First-principles data

orthorhombic Hf3Co2Si2Ge in Cmc21, orthorhombic / SevenNet-0 (machine-learned potential) / average volume per atom 15.5 Å³ per atom
tetragonal ordered In0.8Ga0.2P0.8As0.2 in I-4m2, tetragonal / r2SCAN / harmonic mean of the directional hole effective masses 0.163 m_0
BaCu2O4 in I41/a, neutral Ba vacancy, 28-atom cell / DD-r2SCANH / calculated max. energy gap near E_F 0.748 eV / calculated occupied-unoccupied gap 0.000 eV / net spin magnetic moment per cell 2 μB / highest spin moment of any atom 0.230 μB
Cu2V2O7 in Fdd2, (010) surface, 5.1 Å film / HSE06 (remark: not the ground state) / ionization potential 8.26 eV
CaGaI3 in C2/m, neutral Ca vacancy, 30-atom cell / r2SCAN / mean radial displacement of the defect's first coordination shell (positive outward) 0.256 Å / largest host-atom relaxation distance 1.097 Å
hexagonal dihafnium silicide in P-62m, hexagonal / WC (remark: doubtful: it includes the strain energy of another functional's geometry) / formation energy -0.69 eV per atom [experiment: Hf2Si (I4/mcm): formation enthalpy = -190 kJ/mol, or -0.65 eV/atom (298 K)]
hexagonal CeAgGe in P63mc, hexagonal, (11-20) face, 9.0 Å film / PBEsol+D3(BJ) / highest spin moment of any atom 0.870 μB
monoclinic Y6PSe3S2 in C2/m, monoclinic, neutral N in an interstitial position (N_{i}), 36-atom cell / r2SCAN / mean density of states in a window of roughly ±0.4 eV centred on E_F 0.315 states/eV per atom
trigonal Rh2Pt in P-3m1, trigonal, substitutional Al impurity at the Pt site (AlPt), 1 in 9 / r2SCAN+SOC / mean density of states in a window of roughly ±0.4 eV centred on E_F 1.298 states/eV per atom
Cu2SnBr6, neutral Cu antisite on the Sn site (CuSn) in a sheet, 36-atom cell / r2SCAN+D3(BJ) / E_vac − E_F 6.16 eV
cubic Fe11Si5 in Pm-3m, cubic, substitutional Sb impurity at the Si site (SbSi) (site 2 of 3), 5% Sb / PBEsol+DMFT / largest local d moment surviving at long times in the paramagnet 2.387 μB / maximum short-time (τ = 0) d-shell moment 2.633 μB
BaSrZnAl in R3m, (11-20) surface, 6.7 Å film / HSE12 / calculated E_g 0.00 eV
cubic Pd7Au in Fm-3m, cubic, substitutional Zn impurity at the Pd site (ZnPd) (next to 2 Au and 10 Pd), 1 in 28 / r2SCAN / ΔE_sub -1.45 eV
rhombohedral Pb3SnS4 in R-3m, rhombohedral / HISS / calculated max. energy gap near E_F 0.690 eV / calculated occupied-unoccupied gap 0.690 eV
Zr4Co in Ibam, (110) surface, 10.9 Å film / PBEsol / E_vac − E_F 3.19 eV
Ca2LaFeO6 in R-3, neutral La-on-Ca antisite, 40-atom cell, from the pure elements / LDA (remark: not the ground state; doubtful: it includes the strain energy of another functional's geometry) / E_form -2.52 eV
tetragonal CeZn2Al2 in I4/mmm, tetragonal, (1 0 0) face, 4.2 Å film / r2SCAN (remark: doubtful) / E_vac − E_F 3.95 eV
Sr2Ag2Ge, film with its surfaces parallel to the (010) planes, about 12 Å thick (on the ordered crystal's own axes) / PBEsol / calculated E_g 0.00 eV
tetragonal Ru2Rh3CoAl6 in I4/mmm, tetragonal, neutral Rh vacancy (VRh) (14-fold site), 24-atom cell / HSE06 / mean density of states in a window of roughly ±0.4 eV centred on E_F 0.167 states/eV per atom
NiNb2S6 in C2/m, neutral S interstitial, 27-atom cell, from the pure elements / vdW-DF-cx (remark: doubtful: it includes the strain energy of another functional's geometry) / E_form 0.67 eV
orthorhombic Mn6Al11Tl in Amm2, orthorhombic, middle pair / LDA (remark: not the ground state) / mean density of states in a window of roughly ±0.4 eV centred on E_F 0.553 states/eV per atom / spin polarisation in the vicinity of the Fermi level -33.98 % / net spin magnetic moment per cell 25.94 μB / highest spin moment of any atom 2.608 μB
rhombohedral Ca3ScCoO6 in R-3c, rhombohedral / PBEsol / a 9.084 Å / lattice constant c 10.43 Å
monoclinic Tl4ZrSe4 in C2/m, monoclinic, freestanding sheet, 2 layers / HSE06 / calculated minimum direct band gap 1.701 eV
rhombohedral PdW15 in R-3m, rhombohedral, far pair / HSE06 (remark: doubtful: it includes the strain energy of another functional's geometry) / pairwise interaction energy ΔE_int (positive = repulsive) -0.038 eV